Computed values

We ran DFT-PBEsol on wz-Al0.67Sc0.33N:Mg,Ti with 4.17% Mg and 4.17% Ti as percentages of all cation sites (single-domain, fully relaxed Al28Sc16Ti2Mg2N48 supercell, one special quasi-random structure) (remark: not checked against measurements) and found that its piezoelectric modulus e33 is 2.94 C/m², its piezoelectric modulus e31 is -0.75 C/m², its piezoelectric modulus e15 is -0.22 C/m² and its substrate-clamped piezoelectric coefficient (e31,f) is -3.19 C/m². We ran DFT (LDA) on polar orthorhombic (Pca21) Hf0.25Zr0.75O2 with Ca on 3.12% of the cation sites and compensating vacancies on 1.56% of the O sites (stress-free, one quasi-random Zr24Hf7CaO63 cell, single domain, axis 1 the long one and 3 along the polarization as counted from fluorite) (remark: not checked against measurements) and found that its piezoelectric modulus e33 is -1.57 C/m², its piezoelectric modulus e31 is -0.87 C/m², its piezoelectric modulus e32 is -1.60 C/m², its piezoelectric modulus e15 is -0.12 C/m² and its piezoelectric modulus e24 is 0.73 C/m². When wz-AlN:Zn,Si with 16.7% Zn and 16.7% Si as percentages of all cation sites (single-domain, fully relaxed Al32Zn8Si8N48 supercell, one special quasi-random structure) is calculated with DFT-r2SCAN (remark: not checked against measurements), the piezoelectric modulus e33 is 1.14 C/m², the piezoelectric modulus e31 is -0.50 C/m², the piezoelectric modulus e15 is -0.29 C/m² and the substrate-clamped piezoelectric coefficient (e31,f) is -0.80 C/m². We ran DFT-HSE06 on La,Ce-codoped polar orthorhombic (Pca2_1) HfO2 with La on 12.5% and Ce on 6.25% of the cation sites and compensating vacancies on 3.12% of the O sites (unstressed, one Hf26La4Ce2O62 special quasi-random structure, single-domain, long axis labelled 1, positive 3 along the polarization relative to the fluorite parent phase) (remark: not checked against measurements; the polar phase is strongly distorted) and found that its piezoelectric modulus e33 is -0.95 C/m², its piezoelectric modulus e31 is -1.38 C/m², its piezoelectric modulus e32 is -0.98 C/m², its piezoelectric modulus e15 is 0.03 C/m² and its piezoelectric modulus e24 is 0.37 C/m². We ran DFT-HSE06 on wurtzite GaN with Ca on 25% of the cation sites and Ta on 12.5% of the cation sites (stress-free, one quasi-random Ga30Ca12Ta6N48 cell, single domain) (remark: not checked against measurements; functionals disagree widely) and found that its piezoelectric modulus e33 is 0.02 C/m². When polar orthorhombic (Pca21) HfO2 with Sc on 12.5% of the cation sites and Ta on 12.5% of the cation sites (stress-free, one quasi-random Hf24Sc4Ta4O64 cell, single domain, axis 1 the long one and 3 along the polarization as counted from fluorite) is calculated with r²SCAN+rVV10 (remark: not checked against measurements), the piezoelectric modulus e33 is -1.39 C/m², the piezoelectric modulus e31 is -1.86 C/m², the piezoelectric modulus e32 is -1.54 C/m², the piezoelectric modulus e15 is -0.31 C/m² and the piezoelectric modulus e24 is 0.64 C/m². We ran DFT-HSE06 on wz-GaN:Mg,Ta with 4.17% Mg and 2.08% Ta as percentages of all cation sites (single-domain, fully relaxed Ga45Mg2TaN48 supercell, one special quasi-random structure) (remark: not checked against measurements) and found that its piezoelectric modulus e33 is 0.83 C/m², its piezoelectric modulus e31 is -0.41 C/m², its piezoelectric modulus e15 is -0.28 C/m² and its substrate-clamped piezoelectric coefficient (e31,f) is -0.63 C/m². When ZrO2:(Mg,W) in the polar Pca2₁ phase, on 3.12% and 3.12% of cation sites respectively (unstressed, one Zr30MgWO64 special quasi-random structure, single-domain, long axis labelled 1, positive 3 along the polarization relative to the fluorite parent phase) is calculated with DFT-PBEsol (remark: not checked against measurements), the piezoelectric modulus e33 is -1.63 C/m², the piezoelectric modulus e31 is -1.95 C/m², the piezoelectric modulus e32 is -1.85 C/m², the piezoelectric modulus e15 is -0.31 C/m² and the piezoelectric modulus e24 is 0.76 C/m². We ran DFT-r2SCAN on wurtzite GaN with Zn on 8.33% of the cation sites and Hf on 8.33% of the cation sites ((0001) film at -2% biaxial strain, one quasi-random Ga40Zn4Hf4N48 cell, single domain) (remark: not checked against measurements) and found that its piezoelectric modulus e33 is 0.72 C/m², its piezoelectric modulus e31 is -0.64 C/m², its piezoelectric modulus e15 is -0.38 C/m² and its substrate-clamped piezoelectric coefficient (e31,f) is -0.86 C/m². We ran DFT (LDA) on ZrO2:(Lu,Nb) in the polar Pca2₁ phase, on 6.25% and 6.25% of cation sites respectively (unstressed, one Zr28Lu2Nb2O64 special quasi-random structure, single-domain, long axis labelled 1, positive 3 along the polarization relative to the fluorite parent phase) (remark: not checked against measurements) and found that its piezoelectric modulus e33 is -1.75 C/m², its piezoelectric modulus e31 is -1.31 C/m², its piezoelectric modulus e32 is -1.69 C/m², its piezoelectric modulus e15 is -0.19 C/m² and its piezoelectric modulus e24 is 0.81 C/m². We ran DFT-PBEsol on wz-GaN:Mg,Nb with 25% Mg and 12.5% Nb as percentages of all cation sites (single-domain, fully relaxed Ga30Mg12Nb6N48 supercell, one special quasi-random structure) (remark: not checked against measurements) and found that its piezoelectric modulus e33 is 1.27 C/m², its piezoelectric modulus e31 is -0.42 C/m², its piezoelectric modulus e15 is -0.25 C/m² and its substrate-clamped piezoelectric coefficient (e31,f) is -0.94 C/m². We ran DFT-r2SCAN on w-AlN:Er with Er at 33.3% of cation sites (single-domain, fully relaxed Al32Er16N48 supercell, one special quasi-random structure) (remark: not checked against measurements) and found that its piezoelectric modulus e33 is 2.02 C/m², its piezoelectric modulus e31 is -0.74 C/m², its piezoelectric modulus e15 is -0.35 C/m² and its substrate-clamped piezoelectric coefficient (e31,f) is -1.80 C/m². We ran DFT-r2SCAN on wz-AlN:Mg,Ta with 16.7% Mg and 8.33% Ta as percentages of all cation sites ((0001) thin film under -3% biaxial strain, one quasirandom Al36Mg8Ta4N48 supercell, monodomain state) (remark: not checked against measurements) and found that its piezoelectric modulus e33 is 1.09 C/m², its piezoelectric modulus e31 is -0.70 C/m², its piezoelectric modulus e15 is -0.48 C/m² and its substrate-clamped piezoelectric coefficient (e31,f) is -1.05 C/m². When polar orthorhombic (Pca2_1) Hf0.5Zr0.5O2, Si on 3.12% of cation sites, uncompensated O vacancies on 3.12% of O sites (unstressed, one Zr16Hf15SiO62 special quasi-random structure, single-domain, long axis labelled 1, positive 3 along the polarization relative to the fluorite parent phase) is calculated with DFT (LDA) (remark: not checked against measurements), the piezoelectric modulus e33 is -1.39 C/m², the piezoelectric modulus e31 is -1.17 C/m², the piezoelectric modulus e32 is -1.57 C/m², the piezoelectric modulus e15 is -0.09 C/m² and the piezoelectric modulus e24 is 0.67 C/m². When polar orthorhombic (Pca21) Hf0.5Zr0.5O2 with Al on 6.25% of the cation sites, Si on 3.12% of the cation sites and compensating vacancies on 1.56% of the O sites (stress-free, one quasi-random Zr15Hf14Al2SiO63 cell, single domain, axis 1 the long one and 3 along the polarization as counted from fluorite) is calculated with DFT (LDA) (remark: not checked against measurements), the piezoelectric modulus e33 is -1.46 C/m², the piezoelectric modulus e31 is -1.24 C/m², the piezoelectric modulus e32 is -1.60 C/m², the piezoelectric modulus e15 is -0.35 C/m² and the piezoelectric modulus e24 is 0.92 C/m². When wz-Al0.67Sc0.33N:Mg,Si with 4.17% Mg and 4.17% Si as percentages of all cation sites (single-domain, fully relaxed Al28Sc16Si2Mg2N48 supercell, one special quasi-random structure) is calculated with DFT (LDA) (remark: not checked against measurements), the piezoelectric modulus e33 is 2.81 C/m², the piezoelectric modulus e31 is -0.79 C/m², the piezoelectric modulus e15 is -0.27 C/m² and the substrate-clamped piezoelectric coefficient (e31,f) is -2.94 C/m². We ran DFT-r2SCAN on wurtzite GaN with Gd on 8.33% of the cation sites ((0001) film at -3% biaxial strain, one quasi-random Ga44Gd4N48 cell, single domain) (remark: not checked against measurements) and found that its piezoelectric modulus e33 is 0.46 C/m², its piezoelectric modulus e31 is -0.68 C/m², its piezoelectric modulus e15 is -0.48 C/m² and its substrate-clamped piezoelectric coefficient (e31,f) is -0.82 C/m². We ran DFT-PBEsol on w-Ga0.75Sc0.25N:In with In at 8.33% of cation sites (single-domain, fully relaxed Ga32Sc12In4N48 supercell, one special quasi-random structure) (remark: not checked against measurements) and found that its piezoelectric modulus e33 is 1.48 C/m², its piezoelectric modulus e31 is -0.51 C/m², its piezoelectric modulus e15 is -0.28 C/m² and its substrate-clamped piezoelectric coefficient (e31,f) is -1.20 C/m². We ran DFT-r2SCAN on wz-AlN:Zn,Ta with 8.33% Zn and 4.17% Ta as percentages of all cation sites (single-domain, fully relaxed Al42Zn4Ta2N48 supercell, one special quasi-random structure) (remark: not checked against measurements) and found that its piezoelectric modulus e33 is 1.52 C/m², its piezoelectric modulus e31 is -0.55 C/m², its piezoelectric modulus e15 is -0.29 C/m² and its substrate-clamped piezoelectric coefficient (e31,f) is -1.04 C/m². We ran r²SCAN+rVV10 on wurtzite AlN with Y on 33.3% of the cation sites ((0001) film at -2% biaxial strain, one quasi-random Al32Y16N48 cell, single domain) (remark: not checked against measurements) and found that its piezoelectric modulus e33 is 1.65 C/m², its piezoelectric modulus e31 is -0.92 C/m², its piezoelectric modulus e15 is -0.65 C/m² and its substrate-clamped piezoelectric coefficient (e31,f) is -1.77 C/m². We ran DFT (LDA) on w-ZnO:Mg with Mg at 33.3% of cation sites ((0001) thin film under -3% biaxial strain, one quasirandom Zn32Mg16O48 supercell, monodomain state) (remark: not checked against measurements) and found that its piezoelectric modulus e33 is 1.05 C/m², its piezoelectric modulus e31 is -0.80 C/m², its piezoelectric modulus e15 is -0.65 C/m² and its substrate-clamped piezoelectric coefficient (e31,f) is -1.27 C/m². When wurtzite AlN with Zn on 12.5% of the cation sites and Hf on 12.5% of the cation sites (stress-free, one quasi-random Al36Zn6Hf6N48 cell, single domain) is calculated with DFT-r2SCAN (remark: not checked against measurements), the piezoelectric modulus e33 is 2.10 C/m², the piezoelectric modulus e31 is -0.72 C/m², the piezoelectric modulus e15 is -0.27 C/m² and the substrate-clamped piezoelectric coefficient (e31,f) is -1.64 C/m². We ran DFT (LDA) on polar orthorhombic (Pca21) HfO2 with Al on 6.25% of the cation sites, Si on 3.12% of the cation sites and compensating vacancies on 1.56% of the O sites (stress-free, one quasi-random Hf29Al2SiO63 cell, single domain, axis 1 the long one and 3 along the polarization as counted from fluorite) (remark: not checked against measurements) and found that its piezoelectric modulus e33 is -1.36 C/m², its piezoelectric modulus e31 is -1.24 C/m², its piezoelectric modulus e32 is -1.58 C/m², its piezoelectric modulus e15 is -0.31 C/m² and its piezoelectric modulus e24 is 0.95 C/m². We ran DFT-HSE06 on germanium-doped Hf0.5Zr0.5O2 in the polar Pca2_1 phase, Ge on 9.38% of cation sites (unstressed, one Zr15Hf14Ge3O64 special quasi-random structure, single-domain, long axis labelled 1, positive 3 along the polarization relative to the fluorite parent phase) (remark: not checked against measurements; the polar phase is strongly distorted) and found that its piezoelectric modulus e33 is -2.51 C/m², its piezoelectric modulus e31 is -3.76 C/m², its piezoelectric modulus e32 is -1.92 C/m², its piezoelectric modulus e15 is -0.72 C/m² and its piezoelectric modulus e24 is 0.83 C/m².